DFT results

* VPdPt (space group Pmmn): hybrid DFT (HSE06) theoretical band gap 0.00 eV
* CaRh5 (space group P6/mmm): BEEF-vdW theoretical band gap 0.00 eV
* In4GaAlP6 (space group Cm): DFT (r2SCAN) theoretical band gap 1.43 eV
* ordered W0.75Mo0.25O3 (space group Pmmm), +1.6% (010) biaxial strain: vdW-DF theoretical band gap 0.23 eV